Crystal  Space group  System  Functional  Result
Cu2ZnSiTe2S2  C2, No. 5  -  r²SCAN  electronic contribution to the dielectric constant from r2SCAN 8.79
wolframite-type MnMoO4  P2/c  gap: HSE06, wavelength: 365, period: 100, width: 30, height: 150  Meep, on r²SCAN+U with the gap of HSE06  extinction ratio of the wire-grid polarizer at 365 nm 12.9 dB; transmittance of the wire-grid polarizer at 365 nm 75 %
AlSiSe  R-3m  -  r²SCAN+D4  lattice thermal conductivity along the a axis at 300 K from the Boltzmann transport equation with r2SCAN 41.46 W m-1 K-1; BTE-calculated b-direction phonon thermal conductivity κph at 300 K in r2SCAN 41.46 W m-1 K-1; c-axis κ_lat at 300 K from first-principles Boltzmann transport (r²SCAN) 2.26 W m-1 K-1; relative weight of four-phonon processes in the scattering of heat-conducting phonons at 300 K (r2SCAN Boltzmann transport) 6.9 %; r2SCAN BTE mean free path Λ50 at 50% thermal conductivity accumulation at 300 K 116.2 nm; κL (avg., isotopically pure, 300 K, r2SCAN-BTE) 31.24 W m-1 K-1
monoclinic tricadmium tellurate  -  -  HSE  net spin moment 0.0 μB per atom
Y2Te3  Fddd  -  HSE  theoretical Eg 1.2 eV
HfS  P4/nmm  -  r²SCAN  bulk modulus 132 GPa
KAg3Te2  C2/m  (001) surface  r²SCAN+rVV10  E_surf 0.3 J/m2
Hg2ZnS3  Cmc21  temperature: 300  HSE  Tr(κL)/3 of the isotope-pure crystal at 300 K from the phonon Boltzmann equation with HSE06 1.44 W m-1 K-1; proportion of heat-carrying phonon scattering due to 4-phonon interactions at 300 K (Peierls-Boltzmann equation, HSE06 hybrid functional) 30.6 %; phonon mean free path at 50% cumulative lattice thermal conductivity at 300 K (BTE, HSE06) 95.3 nm